First-principles data

Task: estimate the hybrid DFT (HSE06) result for HfRhPtIn (space group #119).
Answer: density of states within about 0.2 eV of the Fermi level 0.128 states/eV per atom

Q: What does WC give for Ag2RhCu (space group P4mm)?
A: The density of states within about 0.2 eV of the Fermi level is 0.992 states/eV per atom, the mean Fermi velocity is 3.166 10⁵ m/s, the spin polarisation near the Fermi level is -12.31 % and the largest spin moment on one atom is 0.218 μB.

Q: What does DFT (r2SCAN) give for Au₇Zn (space group #225)?
A: The lattice constant a is 8.187 Å, the density is 17.48 g/cm³ and the mean distance to the nearest neighbour is 2.894 Å.

Task: estimate the DFT (PBEsol) result for Zn4SeTe3 (space group Cmmm).
Answer: lowest optical phonon at the zone centre (negative if imaginary) -32.28 cm⁻¹

Task: estimate the HSEsol result for Sc₂AuZnSi₂ (space group #187) (keeping the La₂AuZnSi₂ lattice).
Answer: calculated band gap 0.00 eV

Q: What does DFT (PBEsol) give for GeSi2 (space group P-3m1)?
A: The volume is 20.8 Å³/atom.

Q: What does PET-OMat-S+D3(BJ) (machine-learned potential) give for InAl4N5 (space group R-3m) (-1.6% biaxial strain in the (0001) plane)?
A: The mean lattice thermal conductivity at 300 K is 20.95 W/(m K), the lattice thermal conductivity across the c axis at 300 K is 24.24 W/(m K), the lattice thermal conductivity along the c axis at 300 K is 14.38 W/(m K) and the mean lattice thermal conductivity at 300 K with a single isotope of each element is 20.97 W/(m K).

Task: estimate the DFT (r2SCAN) result for NbIr₂ (space group #63).
Answer: density of states within about 0.2 eV of the Fermi level 0.697 states/eV per atom, Drude plasma energy (mean over directions) 4.233 eV and resistivity times mean free path, ρλ (mean over directions) 11.81 10⁻¹⁶ Ω m²

Q: What does SG4 give for Ba6MgZnSe8 (space group R32)?
A: The elastic Debye temperature is 211.3 K.

Q: What does DFT (PBEsol) give for MgHgZn₂TeSe₃ (space group #8)?
A: The volume is 26.2 Å³/atom.

Q: What does hybrid DFT (HSE06) give for FrBe₂BO₃F₂ (space group #155) (-1% equibiaxial strain in (0001))?
A: The calculated band gap is 7.24 eV.

Task: estimate the r2SCAN+D3(BJ) result for LaZnPO (space group #166) (uniaxially strained by -3% along [112̄0]).
Answer: volume 18.0 Å³/atom

Task: estimate the DFT (LDA) result for AlB3As4 (space group R3m) (at 16 GPa).
Answer: density of states within about 0.2 eV of the Fermi level 0.143 states/eV per atom

Task: estimate the SCAN0 result for Zr₂Pt₂GaSb (space group #122).
Answer: calculated smallest direct gap 2.251 eV

Task: estimate the DFT (r2SCAN) result for CaNiSi₃ (space group #107).
Answer: formation energy -0.49 eV/atom

Task: estimate the DFT (PBEsol) result for MgZn₄Te₅ (space group #82).
Answer: static dielectric constant 10.7

Q: What does OFR2 give for Ti₂Cd (space group #194)?
A: The density of states within about 0.2 eV of the Fermi level is 0.564 states/eV per atom, the spin polarisation near the Fermi level is 22.72 % and the largest spin moment on one atom is 0.994 μB.

Task: estimate the hybrid DFT (HSE06) result for In₄NP₂Sb (space group #115).
Answer: density of states within about 0.2 eV of the Fermi level 0.079 states/eV per atom, shear modulus (Hill average) 32.15 GPa, Young's modulus (Hill average) 83.89 GPa, elastic constant C11 125.9 GPa, elastic constant C12 39.62 GPa and elastic constant C13 56.60 GPa

Task: estimate the rVV10 result for VWSe₂Te₂ (space group #187).
Answer: lattice constant a 3.477 Å, lattice constant c 13.64 Å, density 7.535 g/cm³ and mean distance to the nearest neighbour 2.653 Å

Q: What does DFT (r2SCAN) give for Ca₂RhAgN (space group #123)?
A: The resistivity times mean free path, ρλ (along c) is 6.747 10⁻¹⁶ Ω m².

Task: estimate the PBEsol+DMFT result for HfVN₂ (space group #59) (remark: not the ground state).
Answer: largest lasting moment of a d shell in the paramagnet 1.496 μB, largest instantaneous moment of a d shell 2.188 μB and mass enhancement of the quasiparticles 3.466

Task: estimate the DFT (r2SCAN) result for Cu₂CdSnSeTe₃ (space group #8) (+3% [010] uniaxial strain, lateral dimensions fixed).
Answer: lowest optical phonon at the zone centre (negative if imaginary) 46.56 cm⁻¹

Task: estimate the DFT (PBEsol) result for Cu₂HgGeSe₂Te₂ (space group #42) (remark: without LO-TO splitting).
Answer: highest zone-center phonon frequency 238 cm-1

Q: What does SevenNet-l3i5 (machine-learned potential) give for Hf2MnRh (space group P4/mmm) (+0.8% uniaxial strain along [110])?
A: The lowest optical phonon at the zone centre (negative if imaginary) is 29.91 cm⁻¹.

Task: estimate the PET-OMat-S (machine-learned potential) result for Ti₂Mo₂C₃ (space group #12) ((001) plane strained biaxially by +2.25%, remaining dimensions unchanged) (remark: without LO-TO splitting).
Answer: highest zone-center phonon frequency 683 cm-1

Q: What does DFT (r2SCAN) give for HfZrO₄ (hafnium zirconate) (space group #59)?
A: The calculated smallest direct gap is 4.779 eV.

Task: estimate the DFT (LDA) result for V2NP (space group P63/mmc).
Answer: density of states within about 0.2 eV of the Fermi level 0.618 states/eV per atom

Q: What does DFT (r2SCAN) give for Al₇N₂P₄As (space group #160)?
A: The volume is 17.7 Å³/atom.

Q: What does DFT (r2SCAN) give for TaNb (space group #65)?
A: The bulk modulus is 188 GPa.

Q: What does PET-OMAD-S (machine-learned potential) give for NaLi₂Ta₃O₆ (space group #8)?
A: The volume is 10.1 Å³/atom.

Q: What does PBEsol+D3(BJ) give for RbO₂Cl (space group #63) (sheared by +5.4% between the [001] and [100] axes)?
A: The calculated smallest direct gap is 2.847 eV.

Task: estimate the DFT (PBEsol) result for Cs₄Au₂BiSb (space group #38) (remark: doubtful).
Answer: static dielectric constant 13.3